| crystal | case | functional | remark | result |
|---|---|---|---|---|
| SiF3–OSi(OH)3 + H2O (aqueous Si–O cleavage assisted by NH3, SiO2 cluster model) | associative attack at 1 molar etchant, with 3 more water molecules included explicitly | ωB97M-V/C-PCM//B3LYP-D4 | this method missed its lab check | Gibbs energy of the third intermediate relative to the separated reactants (adduct, 25 °C) -20.6 kJ/mol; Gibbs energy of the fourth transition state relative to the separated reactants (3 H transfers, 25 °C) 26.3 kJ/mol; Gibbs energy of the fourth intermediate relative to the separated reactants (adduct, 25 °C) 8.1 kJ/mol; Gibbs energy of the fifth transition state relative to the separated reactants (Si-O breaks, 25 °C) 15.9 kJ/mol; Gibbs energy of the product complex relative to the separated reactants (25 °C) -34.3 kJ/mol |
| Ge–Si bond cleavage in Ge(SiH3)F2-SiH3 (a cluster model of SiGe) by F⁻ in aqueous solution | associative attack at 1 molar etchant, with 3 more water molecules included explicitly | ωB97M-V/SMD//B3LYP-D4 | this method missed its lab check | Gibbs energy of the third intermediate relative to the separated reactants (with the bond broken and a new group on the center, 25 °C) 124.6 kJ/mol; Gibbs energy of the product complex relative to the separated reactants (25 °C) -31.1 kJ/mol |
| Y–O bond-breaking reaction between HF2⁻ and Y(OH)2(H2O)-OSi(OH)3 (yttrium silicate in the cluster approximation) under aqueous conditions | 3 extra explicit H2O, [etchant] = 1 M, incoming ligand coordinates to the metal first | ωB97M-V/SMD//B3LYP-D4 | this method missed its lab check; includes the metal's uptake of water; the metal may hold too few waters; forms with a further bridge, which can be much lower, were left out | Gibbs energy of the third intermediate relative to the separated reactants (with the bond whole and a new group other than water on the metal, 25 °C) -92.9 kJ/mol; Gibbs energy of the fourth transition state relative to the separated reactants (Y-O breaks, 25 °C) -64.1 kJ/mol; Gibbs energy of the product complex relative to the separated reactants (25 °C) -69.2 kJ/mol |
| F⁻-assisted hydrolysis of the Si–N bond in the silicon nitride cluster model Si(NH2)2F-NHSiH3 in aqueous solution | associative attack at 1 molar etchant, with 3 more water molecules included explicitly | PBE0-D3(BJ)/SMD//B3LYP-D4 | this method missed its lab check | Gibbs energy of the third intermediate relative to the separated reactants (adduct, 25 °C) 35.7 kJ/mol; Gibbs energy of the fourth transition state relative to the separated reactants (Si-N breaks, 25 °C) 41.6 kJ/mol; Gibbs energy of the product complex relative to the separated reactants (25 °C) -35.0 kJ/mol |
| hydrolytic scission, facilitated by aqueous H3PO4, of the silicon–nitrogen bond in SiH2(NH2)-NHSiH3 (a cluster representing hydrogen-rich nitride or polysilazane) | associative attack at 1 molar etchant, with 3 more water molecules included explicitly | LC-ωPBE-D3(BJ)/SMD//B3LYP-D4 | this method missed its lab check | Gibbs energy of the third intermediate relative to the separated reactants (adduct, 25 °C) -31.4 kJ/mol; Gibbs energy of the fourth intermediate relative to the separated reactants (adduct, 25 °C) -34.5 kJ/mol; Gibbs energy of the fifth transition state relative to the separated reactants (Si-O breaks, 25 °C) -14.6 kJ/mol; Gibbs energy of the fifth intermediate relative to the separated reactants (adduct, 25 °C) -42.9 kJ/mol; Gibbs energy of the product complex relative to the separated reactants (25 °C) -46.5 kJ/mol |
| H3PO4-assisted aqueous Si–N bond hydrolysis at Si(NH2)2-NH in the cyclic silicon nitride cluster model Si(NH2)2NH(SiH2NH) | associative attack at 1 molar etchant, with 3 more water molecules included explicitly | r2SCAN-D4/SMD//B3LYP-D4 | this method missed its lab check | Gibbs energy of the third intermediate relative to the separated reactants (adduct, 25 °C) -75.7 kJ/mol; Gibbs energy of the fourth transition state relative to the separated reactants (Si-O forms and H transfer, 25 °C) -38.2 kJ/mol; Gibbs energy of the fourth intermediate relative to the separated reactants (adduct, 25 °C) -113.4 kJ/mol; Gibbs energy of the fifth transition state relative to the separated reactants (Si-O breaks, 25 °C) -29.5 kJ/mol; Gibbs energy of the fifth intermediate relative to the separated reactants (adduct, 25 °C) -89.1 kJ/mol; Gibbs energy of the sixth transition state relative to the separated reactants (Si-N breaks, 25 °C) -80.7 kJ/mol |
| Si–O bond cleavage in the silicon oxynitride cluster model Si(NH2)2(OH)-OSiH3 by HF in aqueous solution | associative attack at 1 molar etchant, with 3 more water molecules included explicitly | ωB97M-V/SMD//B3LYP-D4 | this method missed its lab check | Gibbs energy of the third intermediate relative to the separated reactants (adduct, 25 °C) -46.7 kJ/mol; Gibbs energy of the fourth transition state relative to the separated reactants (Si-F forms, 25 °C) -16.3 kJ/mol; Gibbs energy of the fourth intermediate relative to the separated reactants (adduct, 25 °C) -71.2 kJ/mol; Gibbs energy of the fifth transition state relative to the separated reactants (Si-O breaks, 25 °C) 3.3 kJ/mol; Gibbs energy of the product complex relative to the separated reactants (25 °C) -36.5 kJ/mol |
| N(CH3)4⁺-assisted Si–O cleavage by aqueous OH⁻ in the SiF3-OSi(OH)3 model of SiO2 | microsolvated by 3 additional H2O, c(preassociated etchant) = 1 mol/L, associative path | LC-ωPBE-D3(BJ)/SMD//B3LYP-D4 | this method missed its lab check | Gibbs energy of the third intermediate relative to the separated reactants (adduct, 25 °C) -41.2 kJ/mol; Gibbs energy of the product complex relative to the separated reactants (25 °C) -86.2 kJ/mol |
| rupture of the Si–N linkage of Si(OH)F2–NHSiH3 (a molecular model of silicon nitride) on reaction with the F⁻ ion in water | associative attack at 1 molar etchant, with 3 more water molecules included explicitly | LC-ωPBE-D3(BJ)/SMD//B3LYP-D4 | this method missed its lab check | Gibbs energy of the third intermediate relative to the separated reactants (adduct, 25 °C) -5.3 kJ/mol; Gibbs energy of the fourth transition state relative to the separated reactants (Si-N breaks, 25 °C) 10.9 kJ/mol; Gibbs energy of the product complex relative to the separated reactants (25 °C) -25.2 kJ/mol |
| H2F3⁻-mediated Si–Ge bond scission in the SiGe model cluster Si(GeH3)(OH)2-GeH3 in water | associative attack at 1 molar etchant, with 3 more water molecules included explicitly | r2SCAN-D4/SMD//B3LYP-D4 | this method missed its lab check | Gibbs energy of the third intermediate relative to the separated reactants (with the bond broken and a new group on the center, 25 °C) 10.2 kJ/mol; Gibbs energy of the fourth transition state relative to the separated reactants (5 H transfers, 25 °C) 7.6 kJ/mol; Gibbs energy of the product complex relative to the separated reactants (25 °C) -98.0 kJ/mol |
| HF2⁻-mediated Sn–O bond scission in the SnO2 model cluster Sn(OH)3-OSn(OH)3 in water | 1 further explicit water, etchant at 1 mol/L, a path on which the metal first binds the new group | ωB97M-V/SMD//B3LYP-D4 | this method missed its lab check; includes the metal's uptake of water; the metal may hold too few waters; with so few waters the separated reactants lie too high, so the etchant seems too reactive; forms with a further bridge, which can be much lower, were left out | Gibbs energy of the third intermediate relative to the separated reactants (with the bond whole and a new group other than water on the metal, 25 °C) -123.2 kJ/mol; Gibbs energy of the fourth transition state relative to the separated reactants (Sn-O breaks, 25 °C) -78.1 kJ/mol; Gibbs energy of the product complex relative to the separated reactants (25 °C) -81.0 kJ/mol |
| neutral Si–Sn bond hydrolysis in Si(OH)3–SnH3 (SiGeSn cluster model) in water | microsolvated by 3 additional waters, in pure water, associative channel | PBE0-D3(BJ)/SMD//B3LYP-D4 | this method missed its lab check | Gibbs energy of the third intermediate relative to the separated reactants (with the bond broken and a new group on the center, 25 °C) 47.1 kJ/mol; Gibbs energy of the fourth transition state relative to the separated reactants (Si-O breaks and H transfer, 25 °C) 57.1 kJ/mol; Gibbs energy of the fourth intermediate relative to the separated reactants (with the bond broken and a new group on the center, 25 °C) 5.2 kJ/mol; Gibbs energy of the fifth transition state relative to the separated reactants (H transfer, 25 °C) 17.4 kJ/mol; Gibbs energy of the product complex relative to the separated reactants (25 °C) -66.6 kJ/mol |
| Si–N bond-breaking reaction between HF and Si(NH2)3-NHSi(OH)3 (silicon nitride in the cluster approximation) under aqueous conditions | associative attack at 1 molar etchant, with 3 more water molecules included explicitly | LC-ωPBE-D3(BJ)/SMD//B3LYP-D4 | this method missed its lab check | Gibbs energy of the third intermediate relative to the separated reactants (adduct, 25 °C) -16.4 kJ/mol; Gibbs energy of the fourth transition state relative to the separated reactants (Si-N breaks, 25 °C) -9.7 kJ/mol; Gibbs energy of the product complex relative to the separated reactants (25 °C) -92.3 kJ/mol |
| Sn–O bond-breaking reaction between HF2⁻ and Sn(OH)3-OSi(OH)3 (tin silicate in the cluster approximation) under aqueous conditions | 3 extra explicit H2O, [etchant] = 1 M, incoming ligand coordinates to the metal first | ωB97M-V/C-PCM//B3LYP-D4 | this method missed its lab check; includes the metal's uptake of water; the metal may hold too few waters; forms with a further bridge, which can be much lower, were left out | Gibbs energy of the third intermediate relative to the separated reactants (with the bond whole and a new group other than water on the metal, 25 °C) -96.9 kJ/mol; Gibbs energy of the fourth transition state relative to the separated reactants (Sn-O breaks, 25 °C) -62.0 kJ/mol; Gibbs energy of the product complex relative to the separated reactants (25 °C) -102.3 kJ/mol |
| two-HF pathway for Si–N cleavage of the silicon nitride model cluster Si(NH2)3-N(SiH3)2 in water | microsolvated by 3 additional H2O, c(preassociated etchant) = 1 mol/L, associative path | PBE0-D3(BJ)/SMD//B3LYP-D4 | this method missed its lab check | Gibbs energy of the third intermediate relative to the separated reactants (adduct, 25 °C) -92.3 kJ/mol; Gibbs energy of the fourth transition state relative to the separated reactants (2 H transfers, 25 °C) -18.8 kJ/mol; Gibbs energy of the fourth intermediate relative to the separated reactants (adduct, 25 °C) -26.2 kJ/mol; Gibbs energy of the fifth transition state relative to the separated reactants (Si-N breaks, 25 °C) -19.3 kJ/mol; Gibbs energy of the product complex relative to the separated reactants (25 °C) -103.1 kJ/mol |
| H2F3⁻-mediated Si–O bond scission in the SiO2 model cluster Si(OH)F2-OSiH3 in water | associative attack at 1 molar etchant, with 3 more water molecules included explicitly | ωB97M-V/SMD//B3LYP-D4 | this method missed its lab check | Gibbs energy of the third intermediate relative to the separated reactants (adduct, 25 °C) -29.5 kJ/mol; Gibbs energy of the fourth intermediate relative to the separated reactants (adduct, 25 °C) -27.4 kJ/mol; Gibbs energy of the fifth transition state relative to the separated reactants (Si-O breaks and H transfer, 25 °C) -2.2 kJ/mol; Gibbs energy of the product complex relative to the separated reactants (25 °C) -53.0 kJ/mol |
| aqueous Si–N cleavage of the Si(NHSiH3)2(OH)-NHSiH3 cluster model of SiN_x with water as the reactant and H3PO4 as the promoter | associative attack at 1 molar etchant, with 3 more water molecules included explicitly | ωB97M-V/C-PCM//B3LYP-D4 | this method missed its lab check | Gibbs energy of the third intermediate relative to the separated reactants (adduct, 25 °C) 38.2 kJ/mol; Gibbs energy of the fourth transition state relative to the separated reactants (2 H transfers, 25 °C) 41.5 kJ/mol; Gibbs energy of the fourth intermediate relative to the separated reactants (adduct, 25 °C) 21.5 kJ/mol; Gibbs energy of the fifth intermediate relative to the separated reactants (adduct, 25 °C) 15.7 kJ/mol; Gibbs energy of the sixth transition state relative to the separated reactants (Si-N breaks, 25 °C) 30.6 kJ/mol; Gibbs energy of the product complex relative to the separated reactants (25 °C) -14.0 kJ/mol |
| the aqueous cleavage of the Si-O bond of Si(NHSiH3)2(OH)-OSiH3 (a cluster model of silicon oxynitride) by H3PO4 | 3 further explicit waters, etchant at 1 mol/L, associative path | ωB97M-V/C-PCM//B3LYP-D4 | this method missed its lab check | Gibbs energy of the third intermediate relative to the separated reactants (adduct, 25 °C) 27.7 kJ/mol; Gibbs energy of the fourth transition state relative to the separated reactants (2 H transfers, 25 °C) 34.6 kJ/mol; Gibbs energy of the fourth intermediate relative to the separated reactants (adduct, 25 °C) 7.2 kJ/mol; Gibbs energy of the fifth transition state relative to the separated reactants (Si-O breaks and H transfer, 25 °C) 71.6 kJ/mol; Gibbs energy of the product complex relative to the separated reactants (25 °C) 41.9 kJ/mol |
| the aqueous cleavage of the Si-N bond of Si(NH2)3-N(SiH3)2 (a cluster model of silicon nitride) by acetic acid | 3 further explicit waters, etchant at 1 mol/L, associative path | ωB97M-V/C-PCM//B3LYP-D4 | this method missed its lab check | Gibbs energy of the third intermediate relative to the separated reactants (adduct, 25 °C) -7.8 kJ/mol; Gibbs energy of the fourth transition state relative to the separated reactants (Si-N breaks, 25 °C) 67.8 kJ/mol; Gibbs energy of the product complex relative to the separated reactants (25 °C) -33.2 kJ/mol |
| aqueous cleavage of the Si-O bond of SiF3-OAs(OH)2 (a cluster model of arsenic-doped oxide) by F⁻ | associative attack at 1 molar etchant, with 3 more water molecules included explicitly | PBE0-D3(BJ)/SMD//B3LYP-D4 | this method missed its lab check | Gibbs energy of the third intermediate relative to the separated reactants (adduct, 25 °C) -3.6 kJ/mol; Gibbs energy of the fourth transition state relative to the separated reactants (Si-O breaks, 25 °C) -1.7 kJ/mol; Gibbs energy of the product complex relative to the separated reactants (25 °C) -26.3 kJ/mol |
| Si–O bond cleavage in Si(OSiH3)2F-OSiH3 (a cluster model of SiO2) by NH3 in aqueous solution | associative attack at 1 molar etchant, with 3 more water molecules included explicitly | PBE0-D3(BJ)/SMD//B3LYP-D4 | this method missed its lab check | Gibbs energy of the third intermediate relative to the separated reactants (adduct, 25 °C) 71.2 kJ/mol; Gibbs energy of the fourth intermediate relative to the separated reactants (adduct, 25 °C) 70.8 kJ/mol; Gibbs energy of the product complex relative to the separated reactants (25 °C) 36.2 kJ/mol |
| the aqueous cleavage of the Al-O bond of Al(OH)2(H2O)-OSi(OH)3 (a cluster model of a silicate of Al) by HF2⁻ | 3 further explicit waters, etchant at 1 mol/L, a path on which the metal first binds the new group | r2SCAN-D4/SMD//B3LYP-D4 | this method missed its lab check; includes the metal's uptake of water; the metal may hold too few waters; forms with a further bridge, which can be much lower, were left out | Gibbs energy of the third intermediate relative to the separated reactants (with the bond whole and a new group other than water on the metal, 25 °C) -57.0 kJ/mol; Gibbs energy of the product complex relative to the separated reactants (25 °C) -73.4 kJ/mol |
| aqueous cleavage of the Si-N bond of Si(NH2)3-NHSiH3 (a cluster model of silicon nitride) by acetic acid | associative attack at 1 molar etchant, with 3 more water molecules included explicitly | r2SCAN-D4/SMD//B3LYP-D4 | this method missed its lab check | Gibbs energy of the third intermediate relative to the separated reactants (adduct, 25 °C) -21.9 kJ/mol; Gibbs energy of the fourth intermediate relative to the separated reactants (adduct, 25 °C) 19.9 kJ/mol; Gibbs energy of the fifth intermediate relative to the separated reactants (adduct, 25 °C) 7.1 kJ/mol; Gibbs energy of the sixth transition state relative to the separated reactants (Si-N breaks, 25 °C) 16.7 kJ/mol; Gibbs energy of the product complex relative to the separated reactants (25 °C) -51.1 kJ/mol |
| the aqueous cleavage of the Si-N bond of Si(SiH3)(NH2)2-NHSiH3 (a cluster model of silicon-rich nitride) by HF2⁻ | 3 further explicit waters, etchant at 1 mol/L, associative path | PBE0-D3(BJ)/SMD//B3LYP-D4 | this method missed its lab check | Gibbs energy of the third intermediate relative to the separated reactants (adduct, 25 °C) 29.4 kJ/mol; Gibbs energy of the fourth transition state relative to the separated reactants (H transfer, 25 °C) 36.8 kJ/mol; Gibbs energy of the fourth intermediate relative to the separated reactants (adduct, 25 °C) 39.0 kJ/mol; Gibbs energy of the fifth transition state relative to the separated reactants (Si-N breaks, 25 °C) 46.8 kJ/mol; Gibbs energy of the product complex relative to the separated reactants (25 °C) -36.1 kJ/mol |
| Si-Si bond cleavage in SiHF2-SiH3 (a cluster model of silicon) by HF2⁻ in aqueous solution | associative attack at 1 molar etchant, with 3 more water molecules included explicitly | r2SCAN-D4/SMD//B3LYP-D4 | this method missed its lab check | Gibbs energy of the third intermediate relative to the separated reactants (with the bond broken and a new group on the center, 25 °C) 15.4 kJ/mol; Gibbs energy of the product complex relative to the separated reactants (25 °C) -140.3 kJ/mol |
| the aqueous cleavage of the Si-N bond of Si(OSiH3)2(NH2)-NHSiH3 (a cluster model of silicon oxynitride) by water (helped by H3PO4) | 3 further explicit waters, etchant at 1 mol/L, associative path | ωB97M-V/SMD//B3LYP-D4 | this method missed its lab check | Gibbs energy of the third intermediate relative to the separated reactants (adduct, 25 °C) -19.2 kJ/mol; Gibbs energy of the fourth transition state relative to the separated reactants (2 H transfers, 25 °C) -11.3 kJ/mol; Gibbs energy of the fourth intermediate relative to the separated reactants (adduct, 25 °C) -24.5 kJ/mol; Gibbs energy of the fifth transition state relative to the separated reactants (Si-O breaks, 25 °C) 4.1 kJ/mol; Gibbs energy of the fifth intermediate relative to the separated reactants (adduct, 25 °C) -18.7 kJ/mol; Gibbs energy of the sixth transition state relative to the separated reactants (Si-N breaks, 25 °C) 3.8 kJ/mol |
| the aqueous cleavage of the Si-O bond of Si(OSiH3)2(NH2)-OSiH3 (a cluster model of silicon oxynitride) by H3PO4 | 3 further explicit waters, etchant at 1 mol/L, associative path | ωB97M-V/C-PCM//B3LYP-D4 | this method missed its lab check | Gibbs energy of the third intermediate relative to the separated reactants (adduct, 25 °C) 15.7 kJ/mol; Gibbs energy of the fourth intermediate relative to the separated reactants (adduct, 25 °C) 17.3 kJ/mol; Gibbs energy of the fourth transition state relative to the separated reactants (Si-O breaks, 25 °C) 28.2 kJ/mol; Gibbs energy of the product complex relative to the separated reactants (25 °C) -0.4 kJ/mol |
| the aqueous cleavage of the Sn-O bond of Sn(OH)3-OSn(OH)3 (a cluster model of SnO2) by NH2OH (by its O) | 3 further explicit waters, etchant at 1 mol/L, a path on which the metal first binds the new group | PBE0-D3(BJ)/SMD//B3LYP-D4 | this method missed its lab check; includes the metal's uptake of water; the metal may hold too few waters; forms with a further bridge, which can be much lower, were left out | Gibbs energy of the third intermediate relative to the separated reactants (with the bond whole and a new group other than water on the metal, 25 °C) -41.1 kJ/mol; Gibbs energy of the product complex relative to the separated reactants (25 °C) -45.7 kJ/mol |
| Si–N bond-breaking reaction between H3PO4 and Si(NH2)3-N(SiH3)2 (silicon nitride in the cluster approximation) under aqueous conditions | associative attack at 1 molar etchant, with 3 more water molecules included explicitly | LC-ωPBE-D3(BJ)/SMD//B3LYP-D4 | this method missed its lab check | Gibbs energy of the third intermediate relative to the separated reactants (adduct, 25 °C) -37.2 kJ/mol; Gibbs energy of the fourth transition state relative to the separated reactants (Si-O forms and H transfer, 25 °C) -20.1 kJ/mol; Gibbs energy of the fourth intermediate relative to the separated reactants (adduct, 25 °C) -112.0 kJ/mol; Gibbs energy of the fifth transition state relative to the separated reactants (2 H transfers, 25 °C) -46.4 kJ/mol; Gibbs energy of the fifth intermediate relative to the separated reactants (adduct, 25 °C) -61.3 kJ/mol; Gibbs energy of the sixth transition state relative to the separated reactants (Si-N breaks, 25 °C) -45.8 kJ/mol |
| solution-phase oxidation by HO2⁻ of the Ge–Si linkage in Ge(OH)3–SiH3 (a cluster mimicking SiGe, with water as solvent) | multistep oxidation in 1 M etchant with 3 extra explicit solvent waters | LC-ωPBE-D3(BJ)/SMD//B3LYP-D4 | this method missed its lab check | Gibbs energy of the third intermediate relative to the separated reactants (with the bond broken and nothing in its place, 25 °C) -5.8 kJ/mol; Gibbs energy of the fourth transition state relative to the separated reactants (Si-O breaks and H transfer, 25 °C) -6.3 kJ/mol; Gibbs energy of the fourth intermediate relative to the separated reactants (with the bond broken and nothing in its place, 25 °C) -44.3 kJ/mol; Gibbs energy of the fifth transition state relative to the separated reactants (Ge-O forms, O-O breaks and 2 H transfers, 25 °C) 49.4 kJ/mol; Gibbs energy of the product complex relative to the separated reactants (25 °C) -441.7 kJ/mol |
| breaking of the Al-O bond by H3PO4(aq) in aluminum silicate modeled as the cluster Al(OH)2(H2O)-OSi(OH)3 | 3 extra explicit H2O, [etchant] = 1 M, incoming ligand coordinates to the metal first | ωB97M-V/C-PCM//B3LYP-D4 | this method missed its lab check; includes the metal's uptake of water; the metal may hold too few waters; forms with a further bridge, which can be much lower, were left out | Gibbs energy of the third intermediate relative to the separated reactants (with the bond whole and a new group other than water on the metal, 25 °C) -21.5 kJ/mol; Gibbs energy of the fourth transition state relative to the separated reactants (Al-O breaks, 25 °C) -4.1 kJ/mol; Gibbs energy of the product complex relative to the separated reactants (25 °C) -36.0 kJ/mol |
| the aqueous cleavage of the Si-O bond of Si(OH)F2-OH by F⁻ | 3 further explicit waters, etchant at 1 mol/L, associative path | PBE0-D3(BJ)/SMD//B3LYP-D4 | this method missed its lab check | Gibbs energy of the third intermediate relative to the separated reactants (adduct, 25 °C) 30.3 kJ/mol; Gibbs energy of the fourth transition state relative to the separated reactants (Si-O breaks, 25 °C) 33.2 kJ/mol |